A loss peak (mostly the O-H stretch of OH bonded to Si; the higher in wavenumber of 2 such) in the infrared difference spectrum (after less before, reacting groups only, field normal to the surface, 20 cm-1 line width) of the step O-H* + Si(nPr)Cl3 → O-Si(nPr)Cl2* + HCl on OH-terminated amorphous SiO2 (4.1 OH nm⁻²) (cell area 1.5 nm²) was studied in r²SCAN+rVV10 (remark: such values missed their lab check in r2SCAN+rVV10; one small patch, and a learned potential made the glass; the product may have lower forms), where its harmonic vibrational wavenumber ν̃ equals 3861 cm-1.
A gain peak (mostly the symmetric Si-H stretch of SiH3 bonded to Si) in the infrared difference spectrum (after less before, reacting groups only, field normal to the surface, 20 cm-1 line width) of the step Si2H6(g) → SiH3* + SiH3* (at an adatom and the nearest rest atom (bare Si and bare Si)) on clean Si(111)-2×2 with adatoms (1.5 nm² cell) was studied in r²SCAN+rVV10 (remark: the product may have lower forms), where its harmonic vibrational wavenumber ν̃ equals 2198 cm-1.